Computed values

According to rSCAN, a neutral vacancy on the Au sublattice in tetragonal La2AuSb4 (P-4m2, #115) (supercell size: 28 atoms, reference: pure elements) (remark: doubtful: it includes the strain energy of another functional's geometry) has an E_form of 1.11 eV.

According to r²SCAN+SOC, a neutral Ba antisite on the Cu site in tetragonal Ba2CuO2F2 (I4/mmm, #139) (supercell size: 35 atoms, reference: pure elements) (remark: doubtful: it includes the strain energy of another functional's geometry) has an E_form of -0.10 eV.

At the DFT-r2SCAN level, a neutral vacancy on the C sublattice (site 2 of 2) in trigonal Zr8Ge2C3N3 (P-3m1, #164) (supercell size: 48 atoms, reference: pure elements) shows an E_form of 2.62 eV.

At the mBEEF level, a neutral Nb antisite on the Mo site (site 2 of 5) in monoclinic Nb3Mo5CN7 (Pm, #6) (supercell size: 32 atoms, reference: pure elements) (remark: doubtful: it includes the strain energy of another functional's geometry) shows an E_form of -1.44 eV.